DFT results

Q: What does r2SCAN+rVV10 give for BiCdNa (P6$_3$mc, no. 186)?
A: The net magnetization is 0.00 Bohr magnetons per atom.

Q: What does r2SCAN+rVV10 give for Au$_3$RhSb$_2$ (P2$_1$/c, no. 14)?
A: The calculated density is 13.08 g cm⁻³, the E$_{hull}$ (compound itself excluded from the hull) is 61 meV/atom, the atomisation energy per atom is 4.00 eV/atom and the density of states at the Fermi level is 0.25 per eV per atom.

Q: What does r2SCAN give for a (0001)-oriented surface of Sn$_7$Ni$_7$Ta$_6$ (R3, no. 146) (spin-unpolarized)?
A: The E$_{surf}$ is 1.90 J/m2.

Task: estimate the r2SCAN result for Mo$_2$ZrO$_5$ (C2, no. 5).
Answer: theoretical band gap 0.00 eV

Task: estimate the HSE06 result for RuBa$_3$O$_6$ (P2$_1$/c, no. 14).
Answer: theoretical band gap 1.36 eV

Q: What does r2SCAN give for ScTi9N9 (P-1)?
A: The shear modulus is 171 GPa and the E is 421 GPa.

Task: estimate the r2SCAN result for a (100)-oriented surface of Al$_3$Tb$_6$Sb (Pmc2$_1$, no. 26).
Answer: E$_{surf}$ 1.11 J/m2

Task: estimate the r2SCAN result for Al$_2$LiH$_7$ (C2/c, no. 15).
Answer: first-step weight loss due to H$_2$ release 4.45 %

Task: estimate the PBEsol against the same mixture relaxed again result for Ir2Zn3Sn5 (C2/c) (compare: mixture).
Answer: PBEsol energy relative to the mixture of competing phases -21 meV/atom

Q: What does r2SCAN give for RhInSrO$_4$ (P2$_1$/m, no. 11)?
A: The average volume per atom is 14.3 Å^3/atom.

Task: estimate the r2SCAN result for Cd3InCr8AsSe3S12 (Pm).
Answer: calculated density 4.59 g cm⁻³ and E$_{hull}$ (compound itself excluded from the hull) 29 meV/atom

Task: estimate the r2SCAN result for Ti2NiB2 (Cmmm) (remark: the magnetic order is undecided).
Answer: net magnetization 0.00 Bohr magnetons per atom

Task: estimate the r2SCANh result for Sc$_8$MgK$_{10}$GeS$_{20}$ (P2/m, no. 10).
Answer: calculated density 2.71 g cm⁻³ and E$_{hull}$ (compound itself excluded from the hull) 55 meV/atom

Q: What does r2SCAN give for TaCu$_2$O$_4$ (Ccc2, no. 37)?
A: The calculated density is 7.70 g cm⁻³, the E$_{hull}$ (compound itself excluded from the hull) is 106 meV/atom and the atomisation energy per atom is 5.64 eV/atom.

Task: estimate the r2SCAN result for Au$_2$Ti (I4/mmm, no. 139) (spin-unpolarized).
Answer: calculated density 14.55 g cm⁻³, atomisation energy per atom 4.31 eV/atom and density of states at the Fermi level 0.708 per eV per atom

Q: What does r2SCAN+rVV10 give for MoSnHfTe$_6$ (P3, no. 143)?
A: The average volume per atom is 30.8 Å^3/atom.

Q: What does r2SCAN give for HfZn$_4$N$_4$ (Pbam, no. 55) (spin-unpolarized)?
A: The theoretical band gap is 1.08 eV.

Q: What does r2SCAN+rVV10 give for NbBiSb$_2$Te$_6$ (P312, no. 149)?
A: The average volume per atom is 31.8 Å^3/atom.

Q: What does r2SCAN+rVV10 give for YC (P$\bar{6}$m2, no. 187)?
A: The average volume per atom is 16.3 Å^3/atom.

Task: estimate the r2SCAN result for AlGaBN$_3$ (P2$_1$, no. 4).
Answer: E$_{form}$ -1.01 eV/atom

Q: What does r2SCAN+rVV10 give for Al2TiS4 (P-4m2)?
A: The calculated density is 3.03 g cm⁻³, the E$_{hull}$ (compound itself excluded from the hull) is 48 meV/atom, the atomisation energy per atom is 4.87 eV/atom and the density of states at the Fermi level is 0.07 per eV per atom.

Q: What does a test of r2SCAN+U's magnetic order (no splitting calculated) give for V$_2$CuO$_6$ (P$\bar{1}$, no. 2) (remark: not an altermagnet)?
A: The HSE06 mean altermagnetic band splitting is 0.000 eV.

Task: estimate the r2SCAN+U result for CuCdO2 (P2/c) (remark: the magnetic order is undecided).
Answer: largest local moment 0.67 μB, net magnetization 0.08 T and FM stabilisation energy against the most favourable competing order -20 meV per magnetic atom

Task: estimate the HSE06 result for Y2SnSe4 (Cmc21).
Answer: theoretical E$_g$^dir 2.03 eV and theoretical fundamental gap including spin–orbit effects 1.66 eV